formula, symmetry, case, method, remark, result
Mo2Rh2Pt5, C2/m, "(001) surface, 15.6 Å film", GGA-PBEsol, -, density of states within about 0.2 eV of the Fermi level 1.085 states/eV per atom
Cu2Cr3AsS8, R-3m, "neutral As-on-Cr antisite, 28-atom cell", r2SCAN meta-GGA, -, density of states within about 0.4 eV of the Fermi level 0.260 states/eV per atom; spin polarisation near the Fermi level 8.79 %; net spin moment of the cell 12.61 μB; largest spin moment on one atom 2.788 μB
Zr-Mo-Ga compound Zr4MoGa3, I4/mcm, -, HSE06 hybrid DFT, -, density of states within about 0.4 eV of the Fermi level 0.725 states/eV per atom
orthorhombic CaGeO3 perovskite(100), -, 10.6 Å film, rigid-ion Morse (force field), doubtful, surface energy 1.88 J/m2
anti-NiAs-type NNb, -, "Ba_Nb center, 1 in 24", GGA-PBEsol, -, density of states within about 0.4 eV of the Fermi level 0.253 states/eV per atom
Ca4GeTe4S, I4, -, TPSS, -, energy of formation -1.47 eV/atom
potassium sodium oxide (K5Na3O4), Imm2, -, DFT-LDA, doubtful, hole mass (harmonic mean over directions) 3.534 m_e
Pt-Nb-Al compound Pt6NbAl8, Cm, middle pair, r2SCAN meta-GGA, -, shortest distance between the two Nb atoms 4.127 Å
Ga2Se2Te, I41md, -, r2SCAN meta-GGA, -, elastic constant C44 19.59 GPa; Poisson's ratio (Hill average) 0.213; longitudinal speed of sound in a polycrystal 3.223 km/s; transverse speed of sound in a polycrystal 1.947 km/s; elastic Debye temperature 208.3 K
Ni2B, Fm-3m, "(311) surface, 8.7 Å film", GGA-PBEsol, -, surface energy 2.82 J/m2
Pt5S4Se3Te3, P3m1, "Vac_Te[0] center (site 2 of 3), 45-atom cell, from the pure elements", SOGGA, doubtful: it includes the strain energy of another functional's geometry, defect formation energy 1.88 eV
LiAuS2, C2/m, "P substituting for S, 5.56% P", HSE06 hybrid DFT, -, theoretical widest gap near the Fermi level 0.251 eV; theoretical gap between filled and empty levels 0.251 eV; net spin moment of the cell 0.998 μB; largest spin moment on one atom 0.315 μB
Sr-Ca-Ag compound SrCaAg2, P4/mmm, "(110) slab, 10.6 Å film", GGA-PBEsol, -, surface energy 0.60 J/m2
tetragonal O3W, P4/nmm, "Mg_W center, 1 in 8", GGA-PBEsol, doubtful: two programs disagree under PBEsol, substitution energy 7.70 eV
Ge15Si, Fmm2, "Ga_Ge center (site 4 of 5), 1 in 30", PET-OMat-S+D3(BJ) (machine-learned potential), -, substitution energy 0.18 eV
hafnium telluride (HfTe3), P2_1/m, -, BEEF-vdW, -, density of states within about 0.4 eV of the Fermi level 0.334 states/eV per atom
Ta7Mo, P2/m, "W substituting for Ta (site 2 of 4), 1 in 28", r2SCAN+SOC, -, substitution energy -0.09 eV
CdIn4P4Se(11-20), R3m, 8.4 Å film, r2SCAN meta-GGA, -, surface energy 0.63 J/m2
Pt2S2Se4Ta, P3m1, "Ta_Pt[0] center (next to 3 S and 3 Se), 36-atom cell, from the pure elements", rVV10, -, defect formation energy -0.90 eV
indium gallium selenide (In5Ga3Se8), Pm, -, rVV10, -, theoretical gap between filled and empty levels 0.000 eV
CaGeIr2Si, I4mm, -, r2SCAN meta-GGA, -, volume 17.3 Å³/atom
calcium ruthenium oxide (Ca2Ru2O7), Fd-3m, "Mg_Ca center, 1 in 8", r2SCAN meta-GGA, -, density of states within about 0.4 eV of the Fermi level 0.574 states/eV per atom
BIrNSr(100), P4/nmm, 9.4 Å film, r2SCAN meta-GGA, -, surface energy 1.64 J/m2
Ba2Cu3O5, C2/m, "Cr substituting for Cu (4-fold site), 1 in 15", r2SCAN meta-GGA, -, substitution energy -2.66 eV